## Pb4Sn4S4TeSe3 (space group Cm)
PBEsol results
mixing energy relative to PbSnSSe and PbSnSTe in the R-3m structure: 4.237 meV per atom